DFT results

HSE06 hybrid DFT gives VTa2NiSi4 (vanadium tantalum nickel silicide) (Pmm2, no. 25) (at 3 GPa) a calculated bandgap of 0.0 eV. SCAN predicts that LaLiCdAs2 (P3m1) (-0.75% biaxial strain in the (0001) plane) has a directional harmonic mean hole mass ⟨1/mh*⟩⁻¹ of 0.251 m_e. OFR2 gives Al3Ga4N4P3 (Imm2, no. 44) (remark: doubtful: it includes the strain energy of another functional's geometry) an enthalpy of formation of -0.6 eV/atom. r2SCAN meta-GGA gives La2Pd4GaAl3 (P-4m2) an average volume per atom of 20 Å^3/atom. MACE-MPA-0 (machine-learned potential) gives ZnAl2O4 (zinc aluminum oxide) (P-42m, no. 111) (on the lattice of CdAl2O4) an arithmetic mean of the Voigt and Reuss shear moduli of 45.42 GPa, a VRH-averaged elastic modulus E of 112.5 GPa, a second-order elastic constant C11 of 115.3 GPa, a second-order elastic constant C12 of 80.75 GPa, a second-order elastic constant C13 of 31.60 GPa and a second-order elastic constant C33 of 130.2 GPa. In experiments on unstrained ZnAl2O4 (gahnite, Fd-3m), the shear modulus is 95.1 GPa (Voigt-Reuss-Hill average, Brillouin scattering). In experiments on unstrained ZnAl2O4 (spinel, Fd-3m), the Young's modulus is 242 GPa (ceramic, fully dense). DFT (PBEsol) gives NaAu3ZrTe4 (sodium gold zirconium telluride) (Imm2, no. 44) an average volume per atom of 30 Å^3/atom. r2SCAN+rVV10 gives Ga4BN4As (R3m) (at 4 GPa) an electronic density of states near the Fermi level (within about 0.2 eV) of 0.114 states/eV per atom. DFT-LDA gives WTaS4 (P-6m2) an electronic density of states near the Fermi level (within about 0.2 eV) of 0.397 states/eV per atom. DFT (PBEsol) predicts that Zn4MnSe4Te (I-4, no. 82) has a net spin moment of 0.5 μ_B/atom. r2SCAN meta-GGA predicts that MnAlBSnO6 (R3) has a me* of 0.45 m_e. HSE06 hybrid DFT predicts that Sn5SSe3Te (I4mm, no. 107) has a lattice constant a of 4.277 Å, a cell length c of 30.68 Å, a density of 5.859 g/cm3, an average distance from each atom to its closest neighbor of 2.825 Å, a shortest Te nearest-neighbour distance of 3.043 Å and a longest Te bond length in the first coordination shell of 3.332 Å. r2SCAN meta-GGA predicts that intermetallic PdSn4 (Ccce, no. 68) (+1% biaxial strain in the (001) plane) has a longest Sn bond length in the first coordination shell of 2.815 Å and a strain perpendicular to the (001) plane of -1.562 %. HSE06+D3 predicts that Sc2H2IBr3 (P3m1, no. 156) (remark: doubtful: two programs disagree under rev-vdW-DF2) has a directional harmonic mean hole mass ⟨1/mh*⟩⁻¹ of 1.015 m_e. DFT-LDA gives intermetallic Ni2Ir4GaAl (P4/mmm, no. 123) a net spin moment of 0.0 μ_B/atom. HISS predicts that intermetallic Ni4AgPdSn8 (C2/m, no. 12) (-1% biaxial strain in the (001) plane) has an electronic density of states near the Fermi level (within about 0.4 eV) of 0.246 states/eV per atom, a strain energy of 2.242 meV atom⁻¹ and an average of the two in-plane principal stresses (tension taken as positive) of -1.938 GPa. DFT (PBEsol) predicts that Ge3Sn2S3Te2 (Cm, no. 8) has an enthalpy of formation of -0.2 eV/atom.